Calculated properties

Task: estimate the HSE result for copper at the indium position in cubic indium sesquioxide (charge +1, spin 3/2, on the In site with 6 O at a mean 2.18 Å, about C1 symmetry, nucleus: O with 1 Cu at 2.02 Å and 2 In at 2.26 to 2.37 Å, 2.02 Å from the atom with the most spin) (remark: the ground state is unsure).
Answer: principal ¹⁷O hyperfine value (smallest in size) -1.68 MHz, principal ¹⁷O hyperfine value (middle in size) 17.5 MHz, principal ¹⁷O hyperfine value (largest in size) -99.0 MHz and core-polarization part of the isotropic ¹⁷O hyperfine coupling 38.7 MHz

Task: estimate the HSE result for the vacancy–vacancy complex (V_{O}–V_{O}) in alpha-aluminium oxide (charge +1, spin 1/2, about Ci symmetry, nucleus: O with 4 Al at 1.85 to 2.00 Å, 1.95 Å from the atom with the most spin, mean of 2 alike).
Answer: principal ¹⁷O hyperfine value (smallest in size) -18.3 MHz, principal ¹⁷O hyperfine value (middle in size) -18.4 MHz, principal ¹⁷O hyperfine value (largest in size) -28.9 MHz and core-polarization part of the isotropic ¹⁷O hyperfine coupling 2.42 MHz

Q: What does HSE give for the vacancy–hydrogen complex (V_{Zn}–H_{i}) in ZnO (zinc(II) oxide) (charge +1, spin 1, about Cs symmetry, nucleus: O with 3 Zn at 1.93 Å and 1 H at 2.20 Å, 3.34 Å from the atom with the most spin)?
A: The principal ¹⁷O hyperfine value (smallest in size) is -0.78 MHz, the principal ¹⁷O hyperfine value (middle in size) is -3.03 MHz, the principal ¹⁷O hyperfine value (largest in size) is -14.2 MHz and the core-polarization part of the isotropic ¹⁷O hyperfine coupling is 4.41 MHz.

Q: What does HSE give for Mg on Ga's site next to a vacancy of O in β-Ga2O3 in C2/m (charge 0, spin 1/2, on the O site with 3 Ga at a mean 1.91 Å and the Ga site with 6 O at a mean 2.00 Å, about C1 symmetry, nucleus: O with 3 Ga at 1.85 to 1.91 Å, 3.47 Å from the atom with the most spin) (remark: this charge is never the stable one)?
A: The principal ¹⁷O hyperfine value (smallest in size) is -14.5 MHz, the principal ¹⁷O hyperfine value (middle in size) is -14.6 MHz, the principal ¹⁷O hyperfine value (largest in size) is -20.8 MHz and the core-polarization part of the isotropic ¹⁷O hyperfine coupling is 1.21 MHz.